{"compound": "La5Ge2Sb", "space_group": "I4/mcm, No. 140", "method": "DFT (r2SCAN)", "electrons per atom (filled shells, Ge 4p)": 2.9, "band centre from the Fermi level (filled shells, Ge 4p) [eV]": -1.70, "electrons per atom (filled shells, Sb 5s)": 1.5, "band centre from the Fermi level (filled shells, Sb 5s) [eV]": -9.31, "electrons per atom (filled shells, Sb 5p)": 3.7, "band centre from the Fermi level (filled shells, Sb 5p) [eV]": -2.60}
{"compound": "BaSb(PO4)2", "space_group": "P-3, No. 147", "method": "DFT (r2SCAN)", "electrons per atom (filled shells, P 3p)": 1.0, "band centre from the valence band top (filled shells, P 3p) [eV]": -7.01, "electrons per atom (filled shells, O 2p)": 5.0, "band centre from the valence band top (filled shells, O 2p) [eV]": -4.81}
{"compound": "La6SbSe2S3", "space_group": "C2/m, No. 12", "method": "r²SCAN+rVV10", "electrons per atom (filled shells, La 5d)": 2.1, "electrons per atom (filled shells, La 4f)": 0.2, "band centre from the Fermi level (filled shells, La 4f) [eV]": -2.30, "electrons per atom (filled shells, Sb 5s)": 1.4, "band centre from the Fermi level (filled shells, Sb 5s) [eV]": -9.24, "electrons per atom (filled shells, Sb 5p)": 3.6}
{"compound": "CoSnAs", "space_group": "P21/c", "method": "DFT (r2SCAN)", "electrons per atom (filled shells, As 4s)": 1.7, "band centre from the Fermi level (filled shells, As 4s) [eV]": -11.09, "electrons per atom (filled shells, As 4p)": 3.5, "band centre from the Fermi level (filled shells, As 4p) [eV]": -3.49}
{"compound": "Pd8Al17Si4", "space_group": "I41/a, No. 88", "method": "DFT (r2SCAN)", "electrons per atom (filled shells, Pd 4d)": 9.3, "band centre from the Fermi level (filled shells, Pd 4d) [eV]": -4.87, "electrons per atom (filled shells, Al 3p)": 2.1, "band centre from the Fermi level (filled shells, Al 3p) [eV]": -4.56, "electrons per atom (filled shells, Si 3p)": 2.8, "band centre from the Fermi level (filled shells, Si 3p) [eV]": -4.70}
{"compound": "La6As3PS2", "space_group": "C2/m, No. 12", "method": "r²SCAN+rVV10", "electrons per atom (filled shells, La 5d)": 2.0, "electrons per atom (filled shells, La 4f)": 0.2, "band centre from the Fermi level (filled shells, La 4f) [eV]": -2.26, "electrons per atom (filled shells, As 4s)": 1.5, "band centre from the Fermi level (filled shells, As 4s) [eV]": -10.38, "electrons per atom (filled shells, As 4p)": 3.8}
{"compound": "ordered In0.5Ga2.5As2", "space_group": "R3m, No. 160", "method": "r²SCAN+rVV10", "electrons per atom (filled shells, In 5s)": 1.1, "band centre from the Fermi level (filled shells, In 5s) [eV]": -5.23, "electrons per atom (filled shells, In 5p)": 1.8, "band centre from the Fermi level (filled shells, In 5p) [eV]": -2.84, "electrons per atom (filled shells, Ga 4s)": 1.1, "band centre from the Fermi level (filled shells, Ga 4s) [eV]": -6.87}
{"compound": "Ba4Ge2Te5Se3", "space_group": "P1, No. 1", "method": "r²SCAN+rVV10", "electrons per atom (filled shells, Ba 5p)": 6.0, "band centre from the valence band top (filled shells, Ba 5p) [eV]": -13.11, "electrons per atom (filled shells, Ge 4s)": 1.3, "band centre from the valence band top (filled shells, Ge 4s) [eV]": -9.44, "electrons per atom (filled shells, Ge 4p)": 2.5, "electrons per atom (filled shells, Te 5s)": 1.8}
{"compound": "CuBe2GaSe4", "space_group": "I-42m, No. 121", "method": "DFT (r2SCAN)", "electrons per atom (filled shells, Cu 3d)": 9.8, "band centre from the valence band top (filled shells, Cu 3d) [eV]": -1.50, "electrons per atom (filled shells, Ga 4s)": 1.0, "band centre from the valence band top (filled shells, Ga 4s) [eV]": -7.61, "electrons per atom (filled shells, Ga 4p)": 1.7, "electrons per atom (filled shells, Se 4p)": 4.5}
{"compound": "Na3Cd2SbO6", "space_group": "C2/m", "method": "DFT (r2SCAN)", "electrons per atom (filled shells, O 2p)": 5.2, "band centre from the valence band top (filled shells, O 2p) [eV]": -1.98}
{"compound": "Am4OBr6", "space_group": "P63mc, No. 186", "method": "r²SCAN+rVV10", "electrons per atom (filled shells, Br 4p)": 5.2, "band centre from the valence band top (filled shells, Br 4p) [eV]": -5.27}
{"compound": "Ba2CuAl", "space_group": "Amm2, No. 38", "method": "DFT (r2SCAN)", "electrons per atom (filled shells, Ba 5p)": 6.0, "band centre from the Fermi level (filled shells, Ba 5p) [eV]": -14.23, "electrons per atom (filled shells, Cu 3d)": 9.8, "band centre from the Fermi level (filled shells, Cu 3d) [eV]": -2.79, "electrons per atom (filled shells, Al 3p)": 3.3, "band centre from the Fermi level (filled shells, Al 3p) [eV]": -1.24}
{"compound": "La2ScIr3Ge4", "space_group": "P-4m2, No. 115", "method": "DFT (r2SCAN)", "electrons per atom (filled shells, Ir 5d)": 8.1, "band centre from the Fermi level (filled shells, Ir 5d) [eV]": -2.74, "electrons per atom (filled shells, Ge 4s)": 1.4, "band centre from the Fermi level (filled shells, Ge 4s) [eV]": -9.03, "electrons per atom (filled shells, Ge 4p)": 2.9, "band centre from the Fermi level (filled shells, Ge 4p) [eV]": -3.28}
{"compound": "Nb2Pt9Cu", "space_group": "P4/mmm", "method": "DFT (r2SCAN)", "electrons per atom (filled shells, Nb 4d)": 4.0, "band centre from the Fermi level (filled shells, Nb 4d) [eV]": -4.02, "electrons per atom (filled shells, Pt 5d)": 8.9, "band centre from the Fermi level (filled shells, Pt 5d) [eV]": -3.84, "electrons per atom (filled shells, Cu 3d)": 9.8, "band centre from the Fermi level (filled shells, Cu 3d) [eV]": -1.93}
{"compound": "Ti2PdCu2Zn2", "space_group": "R-3m, No. 166", "method": "DFT (r2SCAN)", "electrons per atom (filled shells, Ti 3d)": 3.1, "band centre from the Fermi level (filled shells, Ti 3d) [eV]": -1.71, "electrons per atom (filled shells, Pd 4d)": 9.4, "band centre from the Fermi level (filled shells, Pd 4d) [eV]": -3.34, "electrons per atom (filled shells, Cu 3d)": 9.7, "band centre from the Fermi level (filled shells, Cu 3d) [eV]": -3.33}
{"compound": "RbTaV2O8", "space_group": "Pnma, No. 62", "method": "DFT (r2SCAN)", "electrons per atom (filled shells, O 2p)": 4.8, "band centre from the valence band top (filled shells, O 2p) [eV]": -1.94}
{"compound": "La3Pt4Ga7", "space_group": "C2/m, No. 12", "method": "DFT (r2SCAN)", "electrons per atom (filled shells, La 5d)": 2.2, "band centre from the Fermi level (filled shells, La 5d) [eV]": -2.94, "electrons per atom (filled shells, La 4f)": 0.2, "band centre from the Fermi level (filled shells, La 4f) [eV]": -2.09, "electrons per atom (filled shells, Pt 5d)": 8.9, "band centre from the Fermi level (filled shells, Pt 5d) [eV]": -3.62}
{"compound": "HfAuZn", "space_group": "P-62m, No. 189", "method": "DFT (r2SCAN)", "electrons per atom (filled shells, Hf 5d)": 3.3, "band centre from the Fermi level (filled shells, Hf 5d) [eV]": -2.66, "electrons per atom (filled shells, Au 5d)": 9.5, "band centre from the Fermi level (filled shells, Au 5d) [eV]": -5.77, "electrons per atom (filled shells, Zn 3d)": 9.9, "band centre from the Fermi level (filled shells, Zn 3d) [eV]": -7.51}
{"compound": "CsCrTiF6", "space_group": "C2, No. 5", "method": "r²SCAN+U", "electrons per atom (filled shells, F 2p)": 5.7, "band centre from the valence band top (filled shells, F 2p) [eV]": -6.34}
{"compound": "TiFeRhGe", "space_group": "F-43m, No. 216", "method": "DFT (r2SCAN)", "electrons per atom (filled shells, Ti 3d)": 2.9, "band centre from the Fermi level (filled shells, Ti 3d) [eV]": -2.56, "electrons per atom (filled shells, Fe 3d)": 7.0, "band centre from the Fermi level (filled shells, Fe 3d) [eV]": -1.91, "electrons per atom (filled shells, Rh 4d)": 8.4, "band centre from the Fermi level (filled shells, Rh 4d) [eV]": -3.52}
{"compound": "KTl2TaSe4", "space_group": "I-42m, No. 121", "method": "r²SCAN+rVV10", "electrons per atom (filled shells, K 3p)": 6.0, "band centre from the valence band top (filled shells, K 3p) [eV]": -13.30, "electrons per atom (filled shells, Tl 6s)": 1.9, "band centre from the valence band top (filled shells, Tl 6s) [eV]": -4.01, "electrons per atom (filled shells, Tl 6p)": 1.0, "electrons per atom (filled shells, Ta 5d)": 3.7}
{"compound": "MnNiCuGa", "space_group": "F-43m, No. 216", "method": "DFT (r2SCAN)", "electrons per atom (filled shells, Ga 4s)": 1.3, "band centre from the Fermi level (filled shells, Ga 4s) [eV]": -7.58, "electrons per atom (filled shells, Ga 4p)": 3.0, "band centre from the Fermi level (filled shells, Ga 4p) [eV]": -3.87}
{"compound": "RbNaLi6Si2O8", "space_group": "C2/m, No. 12", "method": "DFT (r2SCAN)", "electrons per atom (filled shells, Rb 4p)": 5.9, "band centre from the valence band top (filled shells, Rb 4p) [eV]": -9.34, "electrons per atom (filled shells, Si 3p)": 0.9, "band centre from the valence band top (filled shells, Si 3p) [eV]": -3.46, "electrons per atom (filled shells, O 2p)": 5.3, "band centre from the valence band top (filled shells, O 2p) [eV]": -1.85}
{"compound": "CsCo2AsBr8", "space_group": "R-3, No. 148", "method": "r²SCAN+U+rVV10", "electrons per atom (filled shells, Cs 5p)": 6.0, "band centre from the valence band top (filled shells, Cs 5p) [eV]": -6.76, "electrons per atom (filled shells, Co 3d)": 7.3, "band centre from the valence band top (filled shells, Co 3d) [eV]": -3.48, "electrons per atom (filled shells, As 4s)": 2.0, "band centre from the valence band top (filled shells, As 4s) [eV]": -9.80}
{"compound": "KTl2Rh3F12", "space_group": "R-3m", "method": "DFT (r2SCAN)", "electrons per atom (filled shells, Rh 4d)": 7.1, "band centre from the valence band top (filled shells, Rh 4d) [eV]": -2.08, "electrons per atom (filled shells, F 2p)": 5.6, "band centre from the valence band top (filled shells, F 2p) [eV]": -4.44}
{"compound": "Ba2CaO3", "space_group": "P-3m1, No. 164", "method": "DFT (r2SCAN)", "electrons per atom (filled shells, Ba 5p)": 5.9, "band centre from the valence band top (filled shells, Ba 5p) [eV]": -10.81, "electrons per atom (filled shells, O 2p)": 5.4, "band centre from the valence band top (filled shells, O 2p) [eV]": -0.86}
{"compound": "TbBe13", "space_group": "Fm-3c, No. 226", "method": "DFT (r2SCAN)", "electrons per atom (filled shells, Tb 5d)": 2.0, "band centre from the Fermi level (filled shells, Tb 5d) [eV]": -2.53}
{"compound": "Ba6IrO2", "space_group": "C2/m", "method": "r²SCAN+rVV10", "electrons per atom (filled shells, Ba 5p)": 5.9, "band centre from the Fermi level (filled shells, Ba 5p) [eV]": -13.87, "electrons per atom (filled shells, Ir 5d)": 8.9, "band centre from the Fermi level (filled shells, Ir 5d) [eV]": -1.69, "electrons per atom (filled shells, O 2p)": 5.3, "band centre from the Fermi level (filled shells, O 2p) [eV]": -3.47}
{"compound": "Sc6Ni2Sn", "space_group": "Immm, No. 71", "method": "DFT (r2SCAN)", "electrons per atom (filled shells, Sn 5p)": 3.5, "band centre from the Fermi level (filled shells, Sn 5p) [eV]": -2.72}
{"compound": "K3Sn5Cl3F10", "space_group": "Cmcm, No. 63", "method": "r²SCAN+rVV10", "electrons per atom (filled shells, K 3p)": 6.0, "band centre from the valence band top (filled shells, K 3p) [eV]": -11.79, "electrons per atom (filled shells, Sn 5s)": 1.7, "band centre from the valence band top (filled shells, Sn 5s) [eV]": -3.81, "electrons per atom (filled shells, Sn 5p)": 1.0, "band centre from the valence band top (filled shells, Sn 5p) [eV]": -3.56}
{"compound": "ZnPt2AuO6", "space_group": "Cmmm, No. 65", "method": "DFT (r2SCAN)", "electrons per atom (filled shells, Zn 3d)": 10, "band centre from the Fermi level (filled shells, Zn 3d) [eV]": -6.60, "electrons per atom (filled shells, Pt 5d)": 7.8, "band centre from the Fermi level (filled shells, Pt 5d) [eV]": -4.76, "electrons per atom (filled shells, Au 5d)": 8.8, "band centre from the Fermi level (filled shells, Au 5d) [eV]": -5.94}
{"compound": "PbYF7", "space_group": "P21, No. 4", "method": "DFT (r2SCAN)", "electrons per atom (filled shells, Pb 6s)": 0.8, "band centre from the valence band top (filled shells, Pb 6s) [eV]": -6.26, "electrons per atom (filled shells, Pb 6p)": 0.6, "band centre from the valence band top (filled shells, Pb 6p) [eV]": -3.09, "electrons per atom (filled shells, Y 4d)": 0.9, "band centre from the valence band top (filled shells, Y 4d) [eV]": -2.20}